Calculated properties

Within HSE06, CsRbCdSnCl₆ (space group R3) is found to have a theoretical VBM–CBM gap of 2.81 eV. Within evGW0@PBEsol, Rb₃SbTe₃ (space group R3m) is found to have a theoretical VBM–CBM gap of 2.21 eV. CdTiSeO₆ (space group P312) was studied in evGW0@r2SCAN, where its theoretical VBM–CBM gap equals 3.76 eV. Within HISS, Zr₃AlCN (space group P3̄m1) is found to have a theoretical VBM–CBM gap of 0.00 eV. ordered Mg₀.₅Cd₀.₅In₂O₄ (space group F4̄3m) was studied in PBEsol, where its theoretical VBM–CBM gap equals 1.41 eV. Ir5Ru (space group P4/mmm) was studied in PBEsol, where its theoretical VBM–CBM gap equals 0.00 eV. Within r2SCANh, indium gallium aluminum nitride (InGaAlN₃) (space group P3m1) ([0001] axis strained uniaxially by +2%) is found to have a theoretical VBM–CBM gap of 1.69 eV. Sr2CoAuC (space group P4/mmm) was studied in HSE06, where its theoretical VBM–CBM gap equals 0.00 eV.